Simulation summary

Within r²SCAN+rVV10, the reaction O-BCl(OH)* + H2O → O-B(OH)2* + HCl (co-reactant's ligand exchange; following O-H* + BCl3 → O-BCl2* + HCl and then O-BCl2* + H2O → O-BCl(OH)* + HCl; the grafted B is bonded to one O of the surface) on α-cristobalite SiO2(101) at a hydroxyl coverage of 4.9 nm⁻² (one OH per silanol Si) (simulation cell of area 1.63 nm²) (remark: charges from the smooth valence density) is found to have a Bader charge on the reacting B atom in the transition state of 2.40 e and a Bader charge on the reacting Cl atom in the transition state of -0.71 e.